CuAu-I ordered InGaAs2 [P-4m2], Zn on the Ga site next to Sn on the In site (Zn_Ga–Sn_In), In and Ga in alternate (001) planes (the real alloy is mostly random), charge 0, atom: Zn with 4 As at 2.46 to 2.51 Å, part of the defect
functional: r²SCAN ΔSCF
remark: such values missed their lab check, which had only other elements; one k-point can split like atoms by about 0.3 eV
Zn 2p core-level binding energy shift relative to substitutional Zn on the Ga site in charge state -1: 0.26 eV
initial-state term of ΔEB(Zn 2p) (reference: Zn on the Ga site, defect charge -1): 0.26 eV
final-state contribution to the Zn 2p core-level shift relative to Zn on the Ga site in charge state -1: 0.00 eV

monoclinic ZrO2 [P21/c], Si on the Zr site next to La on the Zr site (Si_Zr–La_Zr), most stable geometry for each charge state
functional: HSE06
remark: not checked against measurements
hydrostatic strain-induced shift in formation energy for charge state q = -1 at ΔV/V = -1.5%, with EF at the valence band maximum: 224 meV
hydrostatic strain-induced shift in formation energy for charge state q = -1 at ΔV/V = +1.5%, with EF at the valence band maximum: -215 meV
ΔE_form (-2% biaxial strain, (001) plane, q = -1, EF at VBM): 290 meV
ΔE_form (+2% biaxial strain, (001) plane, q = -1, EF at VBM): -374 meV
ΔE^f (q = -1, EF = Ev, σ ∥ [100], ε = -1%): 152 meV
ΔE^f (q = -1, EF = Ev, σ ∥ [100], ε = +1%): -160 meV

wurtzite ZnO [P63mc], Ag on Zn's site next to In on Zn's site, charge 0, atom: O with 2 Zn at 1.94 Å, 1 In at 2.03 Å and 1 Ag at 2.37 Å, 2.0 Å from the defect
functional: r²SCAN ΔSCF
remark: such values missed their lab check
O 1s core-level binding energy shift from the defect-free crystal: -0.23 eV
initial-state O 1s binding-energy shift with respect to the pristine crystal: -0.07 eV
screening contribution to the O 1s binding-energy shift with respect to the pristine crystal: -0.16 eV

the reaction H2* + Br* → HBr* + H* on Mo(321) precovered with 7.2 Br per nm², 1.11 nm² cell
functional: r²SCAN+rVV10//rev-vdW-DF2
remark: not checked against measurements
ΔrE for separately adsorbed species: 0.86 eV

OH/H-terminated AlN(10-10) (one OH on each top-layer Al, one H on each top-layer N), Cl atom (bonded to Zr; one of 4 alike) of intact adsorbed ZrCl4, coverage = 1.08/nm2
functional: HSE06 ΔSCF on r²SCAN+rVV10 geometries
remark: its lab check passed, but had no case like this; the surface is metastable, as it has a lower form
Cl 2p3/2 binding energy (referenced to the vacuum level of the adsorbate-free surface, calibrated to one measured line): 203.20 eV

HfSi(210) surface reaction SiBr2I2* → SiBrI2* + Br* (Si-terminated slab, cell edges b < c < a)
functional: r²SCAN+rVV10//rev-vdW-DF2
remark: not checked against measurements; an adsorbate has partly split
ΔrE for separately adsorbed species: -0.61 eV

the gas-phase dissociation P(OH)(OiPr)2 → P(OH)(OiPr) + OiPr
functional: PBE0-D3(BJ)//ωB97X-D3(BJ)
remark: not checked against measurements
energy required to break the bond at T = 0 K: 3.84 eV

reaction O2* → 2 O* on Ru(10-15) precovered with 2.4 Me-amd per nm², 1.69 nm² cell, Me-amd: N,N'-dimethylacetamidinate
functional: harmonic transition-state theory on optB88-vdW//rev-vdW-DF2
remark: the same calculation in rev-vdW-DF2 missed its lab check on clean surfaces' barriers; an adsorbed state may be short-lived; it may split as it lands
log10(k1/s⁻¹), forward step, T = 200 °C: 13.0
log10(k1/s⁻¹), forward step, T = 300 °C: 13.1
log10(k1/s⁻¹), forward step, T = 400 °C: 13.1

OH-terminated α-cristobalite SiO2(101) bearing 4.9 single Si–OH groups per square nanometer, O atom (in C10H28GeO2SbSi2; bonded to C and Ge; accepting an H bond from O; one of 2 alike) of the adsorbed product of the step O-Ge(OEt)3* + Sb(SiMe3)3 → O-Ge(OEt)2(Sb(SiMe3)2)* + SiMe3(OEt) (earlier: Ge(OEt)4 binds at O-H and loses OEt as EtOH), coverage = 0.61/nm2
functional: PBEsol ΔSCF on r²SCAN+rVV10 geometries
remark: its lab check passed, but had no case like this; the product may have lower forms; less sure, as electrons probably drifted into a level that the hole pulls down
O 1s binding energy (referenced to the vacuum level of the adsorbate-free surface, calibrated to one measured line): 537.60 eV
EB(O 1s) − EB(substrate O 1s): -0.34 eV

monoclinic HfO2 [P21/c], Sc on Hf's site next to Ta on Hf's site, charge +1, spin 1/2, about C1 symmetry, nucleus: Ta with 7 O at 1.94 to 2.23 Å, part of the defect, 5.35 Å from the atom with the most spin
functional: HSE06
remark: transition-metal guests' couplings missed their lab check; the isotropic part lacks core polarization; in a test radical the isotropic part was over 25% off the all-electron value
dipolar hyperfine coupling constant of ¹⁸¹Ta (T in A∥ = a_iso + 2T): 0.05 MHz

slab model of the monoclinic ZrO2 (001) surface (P21/c, free-standing, 6 cation layers), unpassivated slab, 2×1 in-plane supercell, 2 La in place of Zr and 1 missing O per 54 Å², dopants in the second cation plane
functional: PBEsol on r²SCAN+rVV10 geometries
remark: the same calculation in r2SCAN+rVV10 missed its lab check; includes a lasting rearrangement of the host; the doped film is only metastable with the dopants in the middle
segregation energy, E(La at site) − E(La at slab centre): -0.614 eV per La

AlSb(110) surface without adsorbates, reaction Ga(C2H5)3(g) → Ga(C2H5)2* + C2H5* (dissociative adsorption; Ga(C2H5)2 goes to the Sb atom and C2H5 to the Al atom) at two bonded surface atoms (bare Al and bare Sb), 1.61 nm² surface cell
functional: r²SCAN+rVV10
bond distance of the new Ga-Sb bond in the product state: 2.61 Å
bond distance of the new C-Al bond in the product state: 1.98 Å